First-principles data

| Crystal | Space group | System | Theory | Remark | Result |
|---|---|---|---|---|---|
| the reaction RuO3* → RuO2* + O* on Ru(0001) precovered with 15.7 Si per nm² | - | 1.02 nm² cell | harmonic transition-state theory on r²SCAN+rVV10//rev-vdW-DF2 | the same calculation in rev-vdW-DF2 missed its lab check on clean surfaces' barriers; the surface itself rearranges; an adsorbed state may be short-lived; the barrier may be far too high, as the path may not begin at the reactant's lowest pose; the layer is metastable; only an estimate, as no saddle converged | log10(k_f/s⁻¹) at 200 °C 6.6; log10(k_f/s⁻¹) at 300 °C 7.8; log10(k_f/s⁻¹) at 400 °C 8.6 |
| calcium monosilicide | Cmcm, orthorhombic | atomic site-swapping disorder, long-range order parameter 0.75, where 1 is ordered and 0 random | DFT-PBEsol | the lattice partly rebuilt itself on relaxing; a cell changed shape, which a film might not allow | density ρ 2.35 g/cm^3; relative volume difference from the pristine crystal with the same number of sites (uncertain by 0.5 percentage points or more) 4.6 % |
| Ga vacancy near the Al₂SiO₅/GaN(0001) interface | - | 3.5 Å into the GaN from interface 1, the Ga face, (0001), of GaN against Al2SiO5, at a site bonded to 4 N | TASK | one site in one model; the defect moves or rebonds away from this site; includes a wider rearrangement of the stack; not converged with the cell's size; the same calculation in HSE06 missed its lab check | effective Hubbard correlation energy U of the defect at charge +2 0.90 eV; effective Hubbard correlation energy U of the defect at charge +1 -0.29 eV |
| Al on the Si site at the (101) twin boundary in MnP-type NiSi | - | 1.98 solute atoms per nm² | r²SCAN + Landauer transport | this method missed its lab check on pure metals' clean boundaries; a lower structure may exist; may not be converged | ΔRA relative to the clean boundary 0.37 fΩ m²; Sharvin-corrected specific resistance 2.05 fΩ m²; mean electron reflectivity 56.1 %; Landauer conductance per unit area 0.2741 ×10¹⁵ S/m² |
| O monovacancy near the interface of Al₂O₃-capped, In-terminated InP(001) | - | 0.7 Å into the amorphous Al2O3 from interface 2, the lower cation-terminated (001) face of InP against Al2O3, at a site bonded to 2 Al + 1 In | DFT (r2SCAN) | one site in one model; a lower structure may be missing; the same calculation in HSE06 missed its lab check | effective Hubbard correlation energy U of the defect at charge +1 -0.12 eV |
| CH2CHCH adsorbed on Al/Rh-terminated RhAl(110) precovered with 4.0 Al(CH3) per nm² | - | 1.01 nm² cell | RPBE//rev-vdW-DF2 | the same calculation in rev-vdW-DF2 missed its lab check on clean surfaces | E_f (vs. CH₄(g), H₂(g)) 4.59 eV; weakening of adsorption relative to the clean surface (positive if weaker) 0.29 eV |
| initially bare bixbyite Y₂O₃(111) surface after replacement of 0.5 O/nm² with Br (2 Br per O replaced) | - | reaction O(surface) + Br2(g) → 2 Br(surface) + 1/2 O2(g), 1.94 nm² cell | rev-vdW-DF2//r²SCAN+rVV10 | not checked against measurements | coverage-averaged reaction energy, 0 → this coverage -2.06 eV |
| gaseous IrClBr2 | - | name: dibromochloroiridium | binary-encounter-Bethe (BEB) theory on G0W0 levels//ωB97X-D3(BJ) | not checked against measurements | ⟨σ_ion v⟩ for Maxwellian electrons at kT_e = 2 eV 6e-16 m³/s; ⟨σ_ion v⟩ for Maxwellian electrons at kT_e = 3 eV 4.8e-15 m³/s; ⟨σ_ion v⟩ for Maxwellian electrons at kT_e = 5 eV 3e-14 m³/s; ⟨σ_ion v⟩ for Maxwellian electrons at kT_e = 10 eV 1.4e-13 m³/s |